Simulation summary

clean (110) surface of RuAl, surface Al atom (bonded to 6 Ru and Al, and to 2 F of the adsorbate; 0.2 Å above the adsorbate-free surface's top heavy atom) beside reacted WF6 (split into F4W (on Al and Ru) and 2 × F (on Al and Ru)), surface coverage 1.00 nm⁻² by PBEsol ΔSCF on r2SCAN+rVV10 geometries (remark: its lab check passed, but had no case like this; its calibration, in a metal, may not carry over; other products may be lower) -> aluminum 2p3/2 electron binding energy below the Fermi level after calibration against a single experimental peak 72.94 eV
amorphous Al2O3 with 7.2 F per nm², surface Al atom (bonded to 5 O, and to F of the adsorbate; 5.5 Å below the adsorbate-free surface's top heavy atom) beside reacted HF (split into F (on Al) and H (on O)), coverage 0.90 per nm² by r2SCAN ΔSCF on r2SCAN+rVV10 geometries (remark: its lab check passed, but had no case like this; one small patch, and a learned potential made the glass; the surface is metastable, as it has a lower form; its calibration, in a metal, may not carry over; other products may be lower) -> Al 2p3/2 XPS peak position on a binding-energy scale zeroed at the adsorbate-free surface's vacuum level and calibrated with one measured line 81.21 eV
clean (110) surface of NiAl, surface Al atom (bonded to 6 Ni and 4 Al, and to N of the adsorbate; level with the adsorbate-free surface's top heavy atom; one of 2 alike) beside adsorbed atomic N, surface coverage 1.08 nm⁻² by r2SCAN ΔSCF on r2SCAN+rVV10 geometries (remark: its lab check passed, but had no case like this; its calibration, in a metal, may not carry over; a bond of the surface opens) -> aluminum 2p3/2 electron binding energy below the Fermi level after calibration against a single experimental peak 72.91 eV
clean Al(111), surface Al atom (bonded to 8 Al, and to Mo of the adsorbate; level with the adsorbate-free surface's top heavy atom; one of 2 alike) beside the adsorbed product of the step MoCl5 → MoCl4* + Cl*, surface coverage 0.91 nm⁻² by PBEsol ΔSCF on r2SCAN+rVV10 geometries (remark: its lab check passed, but had no case like this; the product may have lower forms) -> aluminum 2p3/2 electron binding energy below the Fermi level after calibration against a single experimental peak 72.58 eV, XPS chemical shift of Al 2p3/2 from the substrate component -0.07 eV